Relaxed structures from a DFT study of Cu(hfac)(cod) adsorbed on Al-terminated θ-CuAl2(001) precovered with 21.9 Cu per nm²

They can include metastable forms and reference structures, such as a clean host or a free molecule. Learned potentials proposed many of the starting structures, and made any amorphous part.

A slab (Al80C13Cu71F6H13O2), relaxed in rev-vdW-DF2 with the first 60 atoms held:
185
Lattice="13.5152 0 0 0 13.5152 0 0 0 30" pbc="T T F"
Al 2.275 0.068 6
Al 5.474 0.428 6
Al 13.447 2.275 6
Al 3.131 2.635 6
Al 7.681 2.771 6
Al 10.88 3.131 6
Al 5.338 4.978 6
Al 8.537 5.338 6
Al 13.087 5.474 6
Al 2.771 5.834 6
Al 10.744 7.681 6
Al 0.428 8.041 6
Al 4.978 8.177 6
Al 8.177 8.537 6
Al 2.635 10.384 6
Al 5.834 10.744 6
Al 10.384 10.88 6
Al 0.068 11.24 6
Al 8.041 13.087 6
Al 11.24 13.447 6
Cu 0 0 7.218
Cu 9.461 1.352 7.218
Cu 5.406 2.703 7.218
Cu 1.352 4.055 7.218
Cu 10.812 5.406 7.218
Cu 6.758 6.758 7.218
Cu 2.703 8.109 7.218
Cu 12.164 9.461 7.218
Cu 8.109 10.812 7.218
Cu 4.055 12.164 7.218
Al 3.987 0.924 8.435
Al 7.186 1.284 8.435
Al 11.736 1.419 8.435
Al 1.419 1.779 8.435
Al 9.393 3.627 8.435
Al 12.591 3.987 8.435
Al 3.627 4.122 8.435
Al 6.826 4.482 8.435
Al 1.284 6.33 8.435
Al 4.482 6.69 8.435
Al 9.033 6.826 8.435
Al 12.232 7.186 8.435
Al 6.69 9.033 8.435
Al 9.889 9.393 8.435
Al 0.924 9.529 8.435
Al 4.122 9.889 8.435
Al 12.096 11.736 8.435
Al 1.779 12.096 8.435
Al 6.33 12.232 8.435
Al 9.529 12.591 8.435
Cu 0 0 9.653
Cu 9.461 1.352 9.653
Cu 5.406 2.703 9.653
Cu 1.352 4.055 9.653
Cu 10.812 5.406 9.653
Cu 6.758 6.758 9.653
Cu 2.703 8.109 9.653
Cu 12.164 9.461 9.653
Cu 8.109 10.812 9.653
Cu 4.055 12.164 9.653
Al 11.227 13.401 10.623
Al 2.247 0.01 10.686
Al 2.76 5.845 10.674
Al 0.438 8.065 10.707
Al 4.956 8.124 10.698
Al 5.83 10.79 10.707
Al 5.484 0.454 10.826
Al 3.218 2.718 10.773
Al 7.689 2.708 10.79
Al 5.493 4.952 10.792
Al 13.09 5.348 10.779
Al 8.588 5.453 10.795
Al 2.564 10.42 10.8
Al 13.485 2.255 10.928
Al 10.84 3.161 10.913
Al 10.762 7.679 10.946
Al 10.349 10.8 10.905
Al 13.505 11.243 10.904
Al 8.02 13.045 10.854
Al 8.159 8.521 10.953
Cu 2.672 8.162 12.094
Cu 4.027 12.178 12.102
Cu 9.37 1.228 12.2
Cu 1.465 3.944 12.213
Cu 10.848 5.463 12.24
Cu 12.171 9.401 12.237
Cu 7.974 10.745 12.231
Cu 0.053 13.458 12.247
Cu 5.479 2.819 12.28
Cu 6.654 6.814 12.283
Cu 2.501 1.34 12.632
Cu 3.942 5.195 12.628
Cu 13.097 6.897 12.62
Cu 5.57 9.37 12.647
Cu 7.732 4.216 12.709
Cu 10.967 12.546 12.826
Al 11.691 1.503 12.974
Al 4.781 0.649 13.473
Al 1.855 6.161 13.523
Al 8.812 6.331 13.539
Al 3.292 10.16 13.487
Al 12.818 4.582 13.574
Al 0.737 8.881 13.626
Al 10.084 10.103 13.582
Al 2.008 12.654 13.646
Al 4.513 7.437 13.732
Al 5.991 11.585 13.657
Al 8.55 12.736 13.709
Al 7.51 1.912 13.767
Al 12.978 11.335 13.765
Al 0.642 2.106 13.861
Al 3.353 3.258 13.944
Al 10.062 3.611 13.861
Al 7.495 8.774 13.912
Al 11.286 7.565 13.98
Al 5.821 4.959 14.121
Cu 9.983 1.107 14.84
Cu 12.686 0.179 14.947
Cu 0.144 6.727 15.126
Cu 6.38 0.049 15.163
Cu 3.089 1.061 15.21
Cu 5.495 2.47 15.195
Cu 12.145 2.638 15.163
Cu 7.884 4.095 15.198
Cu 2.576 8.153 15.247
Cu 4.943 9.582 15.184
Cu 1.657 10.68 15.204
Cu 3.997 12.097 15.208
Cu 10.723 12.097 15.205
Cu 1.14 4.346 15.334
Cu 3.502 5.551 15.273
Cu 9.349 8.133 15.357
Cu 7.396 6.503 15.713
Cu 8.804 10.513 15.741
Cu 9.818 5.729 15.801
Cu 11.214 9.741 15.85
Cu 12.14 4.935 15.984
Cu 0.035 9.005 16.039
Cu 1.383 13.017 16.012
Cu 5.074 7.259 16.101
Cu 6.49 11.305 16.093
Cu 8.547 12.894 16.145
Cu 0.987 1.96 16.219
Cu 12.964 11.463 16.195
Cu 7.866 1.773 16.274
Cu 3.28 3.303 16.32
Cu 10.04 3.319 16.321
Cu 7.018 8.884 16.307
Cu 11.637 7.365 16.38
Cu 5.649 4.729 16.498
Cu 8.178 4.984 17.588
H 9.042 7.372 18.098
O 9.338 3.252 18.238
F 10.907 1.02 18.317
C 8.75 2.075 18.296
O 6.389 4.075 18.333
C 7.344 1.844 18.45
H 5.637 6.674 18.426
C 6.321 2.805 18.543
H 7.188 8.561 18.602
H 7.059 0.82 18.698
F 4.68 1.043 18.718
F 9.179 13.232 18.668
C 9.674 0.982 18.846
F 3.94 3.107 18.753
C 8.463 6.905 18.905
C 4.985 2.299 19.106
H 10.043 5.555 19.051
C 7.276 7.734 19.341
C 5.883 7.099 19.429
C 9.073 5.832 19.49
H 5.154 7.921 19.554
F 9.806 1.15 20.192
H 7.516 8.24 20.291
H 4.558 5.657 20.353
C 5.578 6.047 20.445
F 5.021 2.304 20.465
H 8.481 4.078 20.582
C 8.783 5.121 20.783
H 9.758 5.033 21.296
C 6.338 5.509 21.406
C 7.779 5.789 21.739
H 7.99 6.867 21.793
H 5.873 4.719 22.005
H 7.978 5.397 22.748

A slab (Al80C13Cu71F6H13O2), relaxed in rev-vdW-DF2 with the first 60 atoms held:
185
Lattice="13.5152 0 0 0 13.5152 0 0 0 30" pbc="T T F"
Al 2.275 0.068 6
Al 5.474 0.428 6
Al 13.447 2.275 6
Al 3.131 2.635 6
Al 7.681 2.771 6
Al 10.88 3.131 6
Al 5.338 4.978 6
Al 8.537 5.338 6
Al 13.087 5.474 6
Al 2.771 5.834 6
Al 10.744 7.681 6
Al 0.428 8.041 6
Al 4.978 8.177 6
Al 8.177 8.537 6
Al 2.635 10.384 6
Al 5.834 10.744 6
Al 10.384 10.88 6
Al 0.068 11.24 6
Al 8.041 13.087 6
Al 11.24 13.447 6
Cu 0 0 7.218
Cu 9.461 1.352 7.218
Cu 5.406 2.703 7.218
Cu 1.352 4.055 7.218
Cu 10.812 5.406 7.218
Cu 6.758 6.758 7.218
Cu 2.703 8.109 7.218
Cu 12.164 9.461 7.218
Cu 8.109 10.812 7.218
Cu 4.055 12.164 7.218
Al 3.987 0.924 8.435
Al 7.186 1.284 8.435
Al 11.736 1.419 8.435
Al 1.419 1.779 8.435
Al 9.393 3.627 8.435
Al 12.591 3.987 8.435
Al 3.627 4.122 8.435
Al 6.826 4.482 8.435
Al 1.284 6.33 8.435
Al 4.482 6.69 8.435
Al 9.033 6.826 8.435
Al 12.232 7.186 8.435
Al 6.69 9.033 8.435
Al 9.889 9.393 8.435
Al 0.924 9.529 8.435
Al 4.122 9.889 8.435
Al 12.096 11.736 8.435
Al 1.779 12.096 8.435
Al 6.33 12.232 8.435
Al 9.529 12.591 8.435
Cu 0 0 9.653
Cu 9.461 1.352 9.653
Cu 5.406 2.703 9.653
Cu 1.352 4.055 9.653
Cu 10.812 5.406 9.653
Cu 6.758 6.758 9.653
Cu 2.703 8.109 9.653
Cu 12.164 9.461 9.653
Cu 8.109 10.812 9.653
Cu 4.055 12.164 9.653
Al 7.66 2.74 10.682
Al 13.097 5.414 10.746
Al 4.952 8.156 10.68
Al 11.227 0 10.783
Al 2.293 0.093 10.809
Al 5.518 0.416 10.774
Al 3.16 2.704 10.782
Al 5.313 5.008 10.791
Al 8.547 5.426 10.795
Al 0.487 8.152 10.786
Al 2.574 10.425 10.787
Al 5.86 10.765 10.775
Al 10.357 10.827 10.773
Al 13.418 2.278 10.859
Al 10.845 3.165 10.918
Al 2.741 5.848 10.852
Al 10.83 7.646 10.936
Al 8.264 8.54 10.877
Al 13.496 11.258 10.923
Al 8.069 13.099 10.877
Cu 5.47 2.694 12.116
Cu 6.695 6.943 12.131
Cu 4.115 12.122 12.117
Cu 9.427 1.465 12.209
Cu 1.374 3.978 12.162
Cu 10.781 5.416 12.238
Cu 2.749 8.21 12.185
Cu 12.168 9.434 12.214
Cu 8.062 10.813 12.175
Cu 0.08 13.51 12.181
Cu 12.961 6.954 12.595
Cu 11.503 11.925 12.636
Cu 8.357 3.827 12.685
Cu 5.12 9.39 12.736
Cu 3.776 4.606 12.898
Cu 3.077 2.188 13.192
Al 6.206 4.853 13.437
Al 9.059 12.774 13.432
Al 4.987 0.513 13.462
Al 11.595 0.81 13.492
Al 12.828 4.61 13.525
Al 1.789 6.141 13.49
Al 8.73 6.215 13.531
Al 10.132 9.983 13.526
Al 2.955 10.419 13.512
Al 2.26 13.246 13.541
Al 0.6 2.07 13.604
Al 7.355 8.823 13.634
Al 4.578 7.052 13.728
Al 0.598 8.902 13.691
Al 6.137 11.512 13.782
Al 10.381 3.391 13.857
Al 11.152 7.454 14.028
Al 13.488 11.652 14.001
Al 7.699 1.712 14.069
Cu 5.392 2.719 14.574
Cu 2.628 8.233 14.918
Cu 0.02 6.739 15.115
Cu 8.447 10.739 15.097
Cu 10.792 12.192 15.082
Cu 12.287 2.675 15.236
Cu 7.717 4.125 15.197
Cu 4.671 9.761 15.222
Cu 3.903 12.13 15.22
Cu 7.028 6.644 15.31
Cu 9.127 8.239 15.251
Cu 10.112 1.144 15.449
Cu 3.411 1.044 15.462
Al 3.055 3.502 15.526
Cu 1.658 10.495 15.531
Cu 0.731 4.361 15.567
Cu 12.655 0.286 15.732
Cu 5.884 0.399 15.728
Cu 5.126 4.98 15.677
Cu 2.788 5.917 15.713
Cu 8.205 13.103 15.724
Cu 11.756 5.048 15.795
Cu 9.434 5.878 15.919
Cu 10.919 9.852 15.934
Cu 1.465 12.922 15.885
Cu 1.113 1.884 15.98
Cu 4.792 7.451 16.113
Cu 6.827 9.034 16.052
Cu 13.244 9.004 16.05
Cu 9.876 3.458 16.233
Cu 6.261 11.513 16.213
Cu 12.876 11.407 16.315
Cu 11.374 7.425 16.407
Cu 7.798 1.949 16.491
Cu 4.946 2.595 16.901
H 8.839 11.439 17.894
Cu 7.057 13.305 17.903
H 9.927 1.178 18.2
H 10.845 12.435 18.174
O 7.387 1.986 18.535
C 6.392 2.724 18.847
F 7.868 4.616 18.761
C 8.853 12.096 18.774
O 5.262 13.444 18.891
C 5.027 2.333 18.978
C 10.206 12.724 19.028
C 10.31 0.734 19.145
C 4.599 0.968 19.084
H 11.387 0.995 19.14
F 5.753 5.043 19.122
F 2.615 13.14 19.11
H 6.972 11.306 19.226
C 6.747 4.147 19.334
F 2.332 1.776 19.367
H 4.335 3.09 19.353
C 3.163 0.738 19.622
C 7.749 12.003 19.579
H 10.666 12.249 19.909
H 9.725 2.546 20.183
C 9.656 1.456 20.279
F 6.963 4.098 20.679
F 3.222 0.589 20.974
C 7.524 12.458 20.995
H 6.654 13.138 21.035
C 9.003 0.993 21.352
H 7.197 11.556 21.546
H 9.596 12.438 21.627
C 8.714 13.083 21.741
H 8.585 1.748 22.027
H 8.47 13.065 22.814

A slab (Al80C13Cu71F6H13O2), relaxed in rev-vdW-DF2 with the first 60 atoms held:
185
Lattice="13.5152 0 0 0 13.5152 0 0 0 30" pbc="T T F"
Al 2.275 0.068 6
Al 5.474 0.428 6
Al 13.447 2.275 6
Al 3.131 2.635 6
Al 7.681 2.771 6
Al 10.88 3.131 6
Al 5.338 4.978 6
Al 8.537 5.338 6
Al 13.087 5.474 6
Al 2.771 5.834 6
Al 10.744 7.681 6
Al 0.428 8.041 6
Al 4.978 8.177 6
Al 8.177 8.537 6
Al 2.635 10.384 6
Al 5.834 10.744 6
Al 10.384 10.88 6
Al 0.068 11.24 6
Al 8.041 13.087 6
Al 11.24 13.447 6
Cu 0 0 7.218
Cu 9.461 1.352 7.218
Cu 5.406 2.703 7.218
Cu 1.352 4.055 7.218
Cu 10.812 5.406 7.218
Cu 6.758 6.758 7.218
Cu 2.703 8.109 7.218
Cu 12.164 9.461 7.218
Cu 8.109 10.812 7.218
Cu 4.055 12.164 7.218
Al 3.987 0.924 8.435
Al 7.186 1.284 8.435
Al 11.736 1.419 8.435
Al 1.419 1.779 8.435
Al 9.393 3.627 8.435
Al 12.591 3.987 8.435
Al 3.627 4.122 8.435
Al 6.826 4.482 8.435
Al 1.284 6.33 8.435
Al 4.482 6.69 8.435
Al 9.033 6.826 8.435
Al 12.232 7.186 8.435
Al 6.69 9.033 8.435
Al 9.889 9.393 8.435
Al 0.924 9.529 8.435
Al 4.122 9.889 8.435
Al 12.096 11.736 8.435
Al 1.779 12.096 8.435
Al 6.33 12.232 8.435
Al 9.529 12.591 8.435
Cu 0 0 9.653
Cu 9.461 1.352 9.653
Cu 5.406 2.703 9.653
Cu 1.352 4.055 9.653
Cu 10.812 5.406 9.653
Cu 6.758 6.758 9.653
Cu 2.703 8.109 9.653
Cu 12.164 9.461 9.653
Cu 8.109 10.812 9.653
Cu 4.055 12.164 9.653
Al 11.225 13.397 10.63
Al 2.253 0.038 10.686
Al 2.788 5.844 10.679
Al 0.431 8.065 10.701
Al 4.949 8.116 10.702
Al 5.822 10.778 10.709
Al 5.486 0.452 10.799
Al 3.225 2.737 10.79
Al 7.695 2.713 10.789
Al 5.52 4.947 10.811
Al 13.092 5.362 10.766
Al 8.602 5.475 10.811
Al 2.563 10.423 10.793
Al 13.468 2.26 10.901
Al 10.844 3.162 10.899
Al 10.763 7.687 10.936
Al 8.15 8.531 10.95
Al 10.348 10.798 10.908
Al 13.507 11.239 10.899
Al 8.022 13.04 10.862
Cu 2.637 8.158 12.077
Cu 4.025 12.185 12.093
Cu 9.383 1.225 12.189
Cu 1.465 3.948 12.21
Cu 10.851 5.482 12.232
Cu 12.164 9.399 12.243
Cu 7.988 10.747 12.227
Cu 0.064 13.448 12.238
Cu 5.448 2.817 12.327
Cu 6.686 6.822 12.297
Cu 3.935 5.079 12.629
Cu 13.1 6.89 12.616
Cu 5.654 9.323 12.637
Cu 2.616 1.31 12.671
Cu 7.635 4.248 12.673
Cu 10.961 12.536 12.839
Al 11.693 1.479 12.974
Al 4.86 0.612 13.447
Al 1.864 6.156 13.502
Al 3.327 10.131 13.455
Al 12.796 4.573 13.572
Al 8.808 6.281 13.606
Al 0.732 8.87 13.626
Al 10.097 10.122 13.606
Al 6 11.578 13.626
Al 2.026 12.646 13.65
Al 7.541 1.887 13.737
Al 10.017 3.585 13.715
Al 4.479 7.411 13.666
Al 8.545 12.721 13.723
Al 0.645 2.078 13.753
Al 12.99 11.33 13.754
Al 7.567 8.799 13.941
Al 11.287 7.571 13.977
Al 3.271 3.237 14.062
Al 5.82 5.039 14.187
Cu 9.984 1.068 14.838
Cu 12.762 0.157 14.94
Cu 5.538 2.535 15.103
Cu 12.206 2.606 15.144
Cu 0.145 6.689 15.113
Cu 5.003 9.541 15.129
Cu 7.888 4.09 15.165
Cu 2.591 8.132 15.219
Cu 1.684 10.643 15.188
Cu 4.008 12.001 15.179
Cu 10.742 12.103 15.238
Cu 6.3 0.045 15.274
Cu 3.32 0.972 15.345
Cu 1.151 4.299 15.287
Cu 3.481 5.535 15.264
Cu 9.369 8.077 15.428
Cu 9.825 5.664 15.845
Cu 7.433 6.459 15.792
Cu 11.257 9.716 15.844
Cu 8.872 10.488 15.808
Cu 12.141 4.892 15.987
Cu 5.101 7.242 16.039
Cu 0.069 8.965 16.043
Cu 6.56 11.243 16.015
Cu 1.463 12.971 16.01
Cu 1.08 1.899 16.102
Cu 10.034 3.231 16.127
Cu 7.82 1.812 16.227
Cu 13.007 11.441 16.185
Cu 8.53 12.908 16.159
Cu 7.059 8.828 16.335
Cu 3.313 3.248 16.437
Cu 11.643 7.326 16.381
Cu 5.635 4.783 16.569
Cu 5.14 1.263 17.249
H 4.335 12.396 17.573
O 6.934 2.122 18.162
O 4.04 3.001 18.274
H 6.106 11.186 18.316
C 4.641 4.159 18.45
H 7.587 13.127 18.406
H 3.108 0.563 18.514
F 2.512 5.271 18.542
C 4.746 12.792 18.514
C 7.043 3.332 18.566
C 6.052 4.336 18.633
F 9.413 2.93 18.737
F 8.746 5 18.994
H 6.367 5.297 19.044
F 4.275 6.485 19.007
C 3.99 0.25 19.092
C 3.746 5.235 19.082
C 5.891 11.975 19.067
C 8.399 3.709 19.196
C 7.229 12.667 19.356
H 7.974 11.876 19.57
H 5.554 11.422 19.959
C 7.33 0.198 20.419
H 8.316 0.676 20.447
H 4.191 1.919 20.406
F 3.592 4.954 20.408
C 4.026 0.83 20.474
F 8.34 3.518 20.541
H 2.994 0.731 20.86
C 6.428 0.637 21.304
C 4.997 0.205 21.488
H 4.892 12.626 21.473
H 6.753 1.448 21.965
H 4.671 0.521 22.49

A slab (Al80C13Cu71F6H13O2), relaxed in rev-vdW-DF2 with the first 60 atoms held:
185
Lattice="13.5152 0 0 0 13.5152 0 0 0 30" pbc="T T F"
Al 2.275 0.068 6
Al 5.474 0.428 6
Al 13.447 2.275 6
Al 3.131 2.635 6
Al 7.681 2.771 6
Al 10.88 3.131 6
Al 5.338 4.978 6
Al 8.537 5.338 6
Al 13.087 5.474 6
Al 2.771 5.834 6
Al 10.744 7.681 6
Al 0.428 8.041 6
Al 4.978 8.177 6
Al 8.177 8.537 6
Al 2.635 10.384 6
Al 5.834 10.744 6
Al 10.384 10.88 6
Al 0.068 11.24 6
Al 8.041 13.087 6
Al 11.24 13.447 6
Cu 0 0 7.218
Cu 9.461 1.352 7.218
Cu 5.406 2.703 7.218
Cu 1.352 4.055 7.218
Cu 10.812 5.406 7.218
Cu 6.758 6.758 7.218
Cu 2.703 8.109 7.218
Cu 12.164 9.461 7.218
Cu 8.109 10.812 7.218
Cu 4.055 12.164 7.218
Al 3.987 0.924 8.435
Al 7.186 1.284 8.435
Al 11.736 1.419 8.435
Al 1.419 1.779 8.435
Al 9.393 3.627 8.435
Al 12.591 3.987 8.435
Al 3.627 4.122 8.435
Al 6.826 4.482 8.435
Al 1.284 6.33 8.435
Al 4.482 6.69 8.435
Al 9.033 6.826 8.435
Al 12.232 7.186 8.435
Al 6.69 9.033 8.435
Al 9.889 9.393 8.435
Al 0.924 9.529 8.435
Al 4.122 9.889 8.435
Al 12.096 11.736 8.435
Al 1.779 12.096 8.435
Al 6.33 12.232 8.435
Al 9.529 12.591 8.435
Cu 0 0 9.653
Cu 9.461 1.352 9.653
Cu 5.406 2.703 9.653
Cu 1.352 4.055 9.653
Cu 10.812 5.406 9.653
Cu 6.758 6.758 9.653
Cu 2.703 8.109 9.653
Cu 12.164 9.461 9.653
Cu 8.109 10.812 9.653
Cu 4.055 12.164 9.653
Al 3.14 2.615 10.616
Al 11.218 13.405 10.628
Al 5.451 4.948 10.713
Al 13.098 5.382 10.743
Al 0.465 8.072 10.726
Al 4.977 8.165 10.656
Al 5.847 10.818 10.742
Al 5.463 0.448 10.847
Al 2.838 5.806 10.756
Al 2.596 10.404 10.815
Al 2.216 13.477 10.76
Al 13.445 2.259 10.89
Al 7.655 2.749 10.883
Al 10.811 3.172 10.905
Al 8.537 5.414 10.885
Al 10.755 7.684 10.907
Al 8.165 8.531 10.917
Al 10.354 10.816 10.911
Al 0.017 11.214 10.886
Al 8.03 13.061 10.866
Cu 2.777 8.154 12.125
Cu 4.045 12.167 12.123
Cu 9.363 1.283 12.203
Cu 5.224 2.69 12.216
Cu 1.503 3.887 12.196
Cu 10.816 5.485 12.204
Cu 12.158 9.389 12.228
Cu 8.006 10.768 12.229
Cu 13.51 13.407 12.219
Cu 6.616 6.904 12.26
Cu 2.772 1.411 12.631
Cu 13.06 6.884 12.606
Cu 6.998 4.428 12.746
Cu 5.536 9.344 12.668
Cu 4.299 5.267 12.774
Al 11.726 1.524 12.941
Cu 10.92 12.6 12.853
Al 1.891 6.118 13.397
Al 12.778 4.51 13.46
Al 3.301 10.18 13.514
Al 4.86 0.561 13.572
Al 7.383 1.993 13.606
Al 9.975 3.55 13.628
Al 8.759 6.199 13.553
Al 0.74 8.882 13.559
Al 10.094 10.128 13.6
Al 2.008 12.718 13.621
Al 12.953 11.332 13.741
Al 6.026 11.538 13.707
Al 8.538 12.797 13.73
Al 0.736 1.983 13.768
Al 11.227 7.539 13.942
Al 7.548 8.778 13.853
Al 4.615 7.441 13.951
Al 3.323 3.389 14.057
Cu 10.108 1.07 14.85
Cu 12.715 0.166 14.915
Al 5.529 4.925 14.945
Cu 7.981 4.161 15.024
Cu 12.232 2.642 15.105
Cu 0.196 6.708 15.05
Cu 6.519 0.052 15.18
Cu 3.083 1.108 15.197
Cu 1.067 4.258 15.176
Cu 2.531 8.234 15.202
Cu 1.624 10.704 15.17
Cu 3.978 12.114 15.217
Cu 10.734 12.09 15.228
Cu 4.92 9.619 15.257
Cu 5.436 2.341 15.364
Cu 9.33 8.116 15.369
Cu 3.143 5.74 15.457
Cu 7.357 6.501 15.655
Cu 8.809 10.539 15.765
Cu 12.1 4.945 15.867
Cu 9.785 5.737 15.859
Cu 11.199 9.735 15.874
Cu 7.97 1.892 16.049
Cu 0.018 8.995 15.969
Cu 1.402 13.017 16
Cu 10.063 3.303 16.093
Cu 6.511 11.322 16.142
Cu 0.958 1.944 16.17
Cu 12.969 11.456 16.186
Cu 8.619 12.961 16.212
Cu 5 7.259 16.318
Cu 11.646 7.352 16.327
Cu 7.027 8.872 16.252
Cu 3.194 3.337 16.437
Cu 6.571 3.878 16.955
H 0.858 5.636 17.507
H 1.749 7.768 17.747
O 3.84 3.923 18.243
Cu 3.192 5.808 18.325
O 5.016 6.656 18.301
F 4.584 1.28 18.471
C 5.11 3.614 18.54
C 1.18 5.893 18.528
C 1.715 7.173 18.674
C 6.031 5.969 18.766
C 6.113 4.575 18.905
F 7.237 8.038 18.86
C 5.243 2.229 19.165
H 0.872 3.919 19.247
F 6.536 1.835 19.297
F 8.361 6.208 19.298
H 6.985 4.191 19.442
C 7.146 6.797 19.395
H 13.049 5.021 19.546
C 0.639 4.951 19.57
H 1.908 9.04 19.677
C 1.863 7.976 19.953
H 3.986 8.129 20.311
F 4.707 2.231 20.426
H 0.95 7.861 20.557
F 6.904 6.977 20.732
C 3.115 7.665 20.803
C 1.132 5.16 21.015
C 3.452 6.216 21.035
C 2.63 5.155 21.125
H 4.52 6.019 21.174
H 3.094 4.175 21.272
H 0.711 6.086 21.426
H 0.727 4.34 21.628
H 3.018 8.184 21.775

A slab (Al80C13Cu71F6H13O2), relaxed in rev-vdW-DF2 with the first 60 atoms held:
185
Lattice="13.5152 0 0 0 13.5152 0 0 0 30" pbc="T T F"
Al 2.275 0.068 6
Al 5.474 0.428 6
Al 13.447 2.275 6
Al 3.131 2.635 6
Al 7.681 2.771 6
Al 10.88 3.131 6
Al 5.338 4.978 6
Al 8.537 5.338 6
Al 13.087 5.474 6
Al 2.771 5.834 6
Al 10.744 7.681 6
Al 0.428 8.041 6
Al 4.978 8.177 6
Al 8.177 8.537 6
Al 2.635 10.384 6
Al 5.834 10.744 6
Al 10.384 10.88 6
Al 0.068 11.24 6
Al 8.041 13.087 6
Al 11.24 13.447 6
Cu 0 0 7.218
Cu 9.461 1.352 7.218
Cu 5.406 2.703 7.218
Cu 1.352 4.055 7.218
Cu 10.812 5.406 7.218
Cu 6.758 6.758 7.218
Cu 2.703 8.109 7.218
Cu 12.164 9.461 7.218
Cu 8.109 10.812 7.218
Cu 4.055 12.164 7.218
Al 3.987 0.924 8.435
Al 7.186 1.284 8.435
Al 11.736 1.419 8.435
Al 1.419 1.779 8.435
Al 9.393 3.627 8.435
Al 12.591 3.987 8.435
Al 3.627 4.122 8.435
Al 6.826 4.482 8.435
Al 1.284 6.33 8.435
Al 4.482 6.69 8.435
Al 9.033 6.826 8.435
Al 12.232 7.186 8.435
Al 6.69 9.033 8.435
Al 9.889 9.393 8.435
Al 0.924 9.529 8.435
Al 4.122 9.889 8.435
Al 12.096 11.736 8.435
Al 1.779 12.096 8.435
Al 6.33 12.232 8.435
Al 9.529 12.591 8.435
Cu 0 0 9.653
Cu 9.461 1.352 9.653
Cu 5.406 2.703 9.653
Cu 1.352 4.055 9.653
Cu 10.812 5.406 9.653
Cu 6.758 6.758 9.653
Cu 2.703 8.109 9.653
Cu 12.164 9.461 9.653
Cu 8.109 10.812 9.653
Cu 4.055 12.164 9.653
Al 5.838 10.722 10.601
Al 3.165 2.647 10.695
Al 7.683 2.724 10.693
Al 2.738 5.8 10.707
Al 11.228 13.493 10.728
Al 5.486 0.406 10.825
Al 8.576 5.411 10.791
Al 13.091 5.383 10.779
Al 0.47 8.124 10.754
Al 4.95 8.07 10.843
Al 10.327 10.783 10.778
Al 2.272 13.478 10.776
Al 13.418 2.225 10.89
Al 10.876 3.162 10.925
Al 5.446 4.907 10.873
Al 10.811 7.687 10.937
Al 8.202 8.507 10.872
Al 2.588 10.4 10.861
Al 13.508 11.256 10.939
Al 8.04 13.091 10.857
Cu 9.397 1.468 12.189
Cu 5.509 2.659 12.245
Cu 1.306 3.895 12.173
Cu 10.795 5.479 12.227
Cu 6.698 6.736 12.217
Cu 2.733 8.153 12.159
Cu 7.961 10.783 12.173
Cu 4.219 12.012 12.173
Cu 0.072 13.483 12.234
Cu 12.176 9.47 12.268
Cu 4.113 6.037 12.64
Cu 12.956 6.974 12.598
Cu 11.391 11.98 12.598
Cu 2.503 1.491 12.665
Cu 7.667 4.069 12.665
Cu 5.509 9.703 12.702
Al 11.541 0.844 13.448
Al 8.969 12.77 13.433
Al 4.79 0.575 13.49
Al 1.746 6.143 13.455
Al 3.35 3.642 13.634
Al 12.734 4.609 13.551
Al 8.744 6.2 13.582
Al 7.555 8.723 13.598
Al 0.745 8.903 13.603
Al 10.082 10.049 13.55
Al 3.281 10.163 13.605
Al 2.12 12.717 13.572
Al 10.028 3.51 13.731
Al 0.478 2.03 13.813
Al 7.503 1.736 13.896
Al 11.138 7.535 14.02
Al 13.211 11.439 14.03
Al 6.224 11.715 13.993
Al 5.798 5.082 14.059
Al 4.83 7.853 14.13
Cu 5.407 2.724 14.898
Cu 3.074 1.178 15.147
Cu 7.843 4.223 15.109
Cu 0.041 6.796 15.091
Cu 10.749 12.245 15.067
Cu 9.83 1.202 15.161
Cu 12.059 2.735 15.158
Cu 1.071 4.389 15.231
Cu 3.496 5.74 15.194
Cu 8.425 10.781 15.219
Cu 2.423 8.091 15.291
Cu 9.161 8.318 15.365
Cu 1.708 10.673 15.361
Cu 3.793 12.2 15.386
Cu 7.183 6.679 15.611
Cu 7.891 13.171 15.603
Cu 5.583 0.409 15.804
Cu 12.502 0.403 15.768
Cu 6.619 9.123 15.837
Cu 11.96 5.073 15.919
Cu 9.651 5.93 15.869
Cu 13.369 9.123 15.941
Cu 4.262 9.774 15.858
Cu 11.012 9.912 15.896
Cu 1.296 13.069 15.92
Cu 3.243 3.446 16.081
Cu 0.966 2.044 16.171
Cu 9.934 3.483 16.229
Cu 7.61 2.023 16.334
Cu 4.898 7.337 16.439
Cu 11.508 7.518 16.39
Cu 6.104 11.53 16.385
Cu 12.859 11.527 16.384
Cu 5.569 4.751 16.49
H 8.995 10.928 17.838
H 9.505 13.231 17.945
Cu 6.896 13.497 17.911
O 8.174 3.183 17.967
H 5.671 10.784 18.3
O 5.724 1.632 18.529
C 7.418 4.066 18.481
C 5.998 4.036 18.56
C 5.292 2.79 18.684
C 8.858 12.838 18.74
F 9.38 5.416 18.821
F 3.184 3.987 18.932
C 8.84 11.339 18.852
F 3.131 1.802 19.037
H 5.525 4.887 19.059
F 7.447 6.391 19.136
H 7.552 9.636 19.133
C 6.271 11.333 19.052
C 8.116 5.215 19.234
C 3.877 2.884 19.315
H 4.668 12.666 19.284
H 9.721 11.011 19.436
H 8.547 1.281 19.456
C 7.569 10.689 19.458
C 8.332 0.222 19.629
C 5.666 12.395 19.647
F 8.17 4.899 20.562
H 7.636 10.674 20.556
F 4.009 2.951 20.672
H 5.641 0.615 20.863
C 6.147 13.154 20.854
C 7.676 13.374 20.941
H 8.164 12.482 21.358
H 7.859 0.672 21.659
H 5.805 12.63 21.767
